Computed values

Task: estimate the r2SCAN meta-GGA result for interstitial S in TiSi2 (Cmcm) (another low site, S next to 2 Si and 3 Ti, host Si displaced off the lattice sites, 1.13 Å from the nearest ideal Si site).
Answer: vibrational energy ħω of S in the fixed host (lowest of three modes) 39 meV, vibrational energy ħω of S in the fixed host (middle of three modes) 54 meV and vibrational energy ħω of S in the fixed host (highest of three modes) 56 meV

Task: estimate the r2SCAN meta-GGA result for the bound S–vacancy pair, with the vacancy on the W site, in tungsten carbide (P-6m2) (S at a site neighboring 2 C).
Answer: vibrational energy ħω of S in the fixed host (lowest of three modes) 27 meV, vibrational energy ħω of S in the fixed host (middle of three modes) 32 meV and vibrational energy ħω of S in the fixed host (highest of three modes) 51 meV

Task: estimate the r2SCAN meta-GGA result for S trapped at a vacancy of Ta in TaSi2 (P6222) (S next to 5 Si and 1 Ta).
Answer: vibrational energy ħω of S in the fixed host (lowest of three modes) 28 meV, vibrational energy ħω of S in the fixed host (middle of three modes) 33 meV and vibrational energy ħω of S in the fixed host (highest of three modes) 44 meV

Q: What does r2SCAN meta-GGA give for the bound S–vacancy pair, with the vacancy on the Ir site, in iridium oxide (P4<sub>2</sub>/mnm) (S at a site neighboring 3 O)?
A: The vibrational energy ħω of S in the fixed host (lowest of three modes) is 50 meV, the vibrational energy ħω of S in the fixed host (middle of three modes) is 53 meV and the vibrational energy ħω of S in the fixed host (highest of three modes) is 56 meV.

Task: estimate the r2SCAN meta-GGA result for interstitial S in TaC (Fm-3m) (most stable site, S takes a site of C and pushes that atom out, S next to 1 C and 6 Ta, host C displaced off the lattice sites).
Answer: vibrational energy ħω of S in the fixed host (lowest of three modes) 44 meV, vibrational energy ħω of S in the fixed host (middle of three modes) 49 meV and vibrational energy ħω of S in the fixed host (highest of three modes) 49 meV